Compound & Space group & Case & experimental value & Method & Remark & Result \\
\hline
PtPdTe4 & P-3m1 & S substituting for Te (next to 3 Pt), 1 in 16 & - & GGA-PBE & - & DOS within ~0.4 eV of E$_{F}$ 0.423 states/eV per atom \\
monoclinic ordered Ge$_{0.8}$Si$_{0.2}$(100) & C2/m, #12 & slab thickness 17.2 Å, H-passivated & - & GGA-PBEsol & - & CBM depth below vacuum 3.75 eV \\
tetragonal As1 Ga3 Sb2(100) & I$\bar{4}$m2, #119 & 8.4 Å slab & - & LDA & - & surface energy per unit area 0.67 J m⁻² \\
rhombohedral ordered AlAs$_{0.5}$Sb$_{0.5}$ & R3m, #160 & neutral hydrogen in an interstitial position (H$_{i}$), 28-site supercell & - & r²SCAN & - & displacement d$_{max}$ of the most displaced host atom 0.485 Å \\
monoclinic ordered Sc$_{0.75}$Al$_{0.25}$N(010) & P2$_{1}$/m, #11 & 4.6 Å slab & - & GGA-PBEsol & - & surface energy per unit area 2.92 J m⁻² \\
cadmium telluride(110) & - & 4.6 Å slab & CdTe (F-43m): electron affinity = 4.28 eV (p-type) & HSE06@PBE & - & CBM depth below vacuum 3.06 eV \\
rhombohedral antimony arsenide(11$\bar{2}$0) & R3m, #160 & 4.0 Å slab & - & CHGNet 0.3.0 (machine-learned potential) & - & surface energy per unit area 0.08 J m⁻² \\
ZnIn2TeSe3 & Cm & - & - & GGA-PBEsol & - & conduction-band effective mass 0.09 m_0 \\
trigonal Mo3 S6 Se2 W1 & P3m1, #156 & neutral missing molybdenum atom (VMo) (site 3 of 3), 36-site supercell & - & PBE+D3(BJ) & - & theoretical occupied-unoccupied gap 0.000 eV \\
trigonal Nb1 S1 Se1 & P3m1, #156 & - & - & PBE+D3(BJ) & - & a 3.369 Å; length of lattice vector c 24.40 Å \\
tetragonal ordered Sn$_{0.25}$Si$_{0.25}$Ge$_{0.5}$(110) & I$\bar{4}$2d, #122 & slab thickness 6.2 Å, H-passivated & - & GGA-PBEsol & - & theoretical E$_{g}$ (direct) 1.381 eV \\
triclinic Cd2 Mg1 Se3 Te1 Zn1 & P1, #1 & - & - & GGA-PBEsol & - & volume per atom 27.5 Å^3/atom \\
rutile cobalt(II) fluoride & - & cobalt-site aluminum (AlCo), 1 in every 8 substituted & - & GGA-PBE & doubtful & a 4.744 Å; length of lattice vector c 3.180 Å \\
monoclinic Al1 Cs2 Ga1 S4 & C2, #5 & - & - & r²SCAN & - & mean interatomic distance between gallium and its 4 nearest neighbouring atoms 2.284 Å; mean interatomic distance between aluminum and its 4 nearest neighbouring atoms 2.258 Å \\
TiAl & Pmmm & (110) surface, 7.1 Å film & - & AM05 & - & DOS within ~0.2 eV of E$_{F}$ 1.089 states/eV per atom \\
trigonal Mo1 S2 Se2 Ti1 & P3m1, #156 & - & - & LDA & - & DOS within ~0.4 eV of E$_{F}$ 0.309 states/eV per atom \\
orthorhombic titanium monosilicide & Cmmm, #65 & - & - & LDA & - & DOS within ~0.2 eV of E$_{F}$ 0.572 states/eV per atom; average Fermi velocity 4.118 10⁵ m/s \\
willemite-II Si3N4 & I-43d & neutral H interstitial, 28-atom cell, Si-rich & - & RPBE & doubtful: it includes the strain energy of another functional's geometry & energy of formation 3.55 eV \\
Cu1 Y1 & - & (110) film, film thickness ~7 Å & - & GGA-PBE & - & a 3.481 Å; unit-cell edge length b 4.923 Å; mean nearest-neighbour distance 2.930 Å; out-of-plane distance between the outermost atoms 4.915 Å \\
monoclinic Be4 Cd1 S3 Se2 & Cm, #8 & neutral oxygen in an interstitial position (O$_{i}$), 30-site supercell, all Δμ = 0 relative to the elemental phases & - & GGA-PBEsol & - & energy of formation -0.97 eV \\
In2AlAs2Sb & Imm2 & - & - & WC & doubtful: it includes the strain energy of another functional's geometry & heat of formation -0.20 eV/atom \\
rhombohedral ordered In$_{0.5}$Ga$_{0.5}$Se & R3m, #160 & - & - & HSE06@PBE & - & theoretical largest energy gap near the Fermi level 1.105 eV; theoretical occupied-unoccupied gap 1.105 eV \\
SiO2 & Pna21 & (010) surface, 10.7 Å film & SiO2 (amorphous): electron affinity = 0.9 eV (300 K, approximate) & HSE06@PBE & - & CBM depth below vacuum 3.90 eV \\
fluorite-type LuH2 & Fm-3m & Y substituting for Lu, 1 in 8 & - & r2SCAN+SOC & - & DOS within ~0.4 eV of E$_{F}$ 0.186 states/eV per atom \\
Ta2O5 & Cmmm & - & Ta2O5 (phase not stated): density = 8.2 g/cm³ (given as specific gravity) & GGA-PBE & - & a 3.866 Å; unit-cell edge length b 13.14 Å; length of lattice vector c 3.886 Å; crystal density 7.434 g/cm³; mean nearest-neighbour distance 1.947 Å; shortest interatomic contact 1.912 Å \\
monoclinic ordered Si$_{1.5}$Ge$_{1.5}$N$_{4}$ & Pm, #6 & - & - & GGA-PBE & - & theoretical bandgap 3.31 eV \\
CuPt-type GaAs$_{0.5}$Sb$_{0.5}$ & - & - & - & GGA-PBEsol & - & volume per atom 25.6 Å^3/atom \\
monoclinic S1 Se3 Sn1 Zr1 & Cm, #8 & sheet, layer number N = 1 & - & LDA & - & CBM depth below vacuum 5.38 eV \\
tetragonal Co1 Ni2 Si6 & I4/mmm, #139 & - & - & GGA-PBEsol & - & a 3.785 Å; length of lattice vector c 15.99 Å; crystal density 5.000 g/cm³; mean nearest-neighbour distance 2.302 Å; shortest interatomic contact 2.298 Å \\
spinel cadmium gallate & Fd$\bar{3}$m, #227 & neutral missing cadmium atom (VCd), 28-site supercell, all Δμ = 0 relative to the elemental phases & - & GGA-PBE & - & energy of formation 5.09 eV \\
rhombohedral ordered Ga$_{0.2}$Al$_{0.8}$As & R3m, #160 & - & - & GGA-PBEsol & - & a 4.021 Å; length of lattice vector c 49.23 Å \\
L12 AuCu3 & Pm-3m & (111) surface, 4.3 Å film & - & GGA-PBEsol & doubtful: the k-mesh, or the interpolation on it, may be too coarse & surface energy per unit area 1.39 J m⁻² \\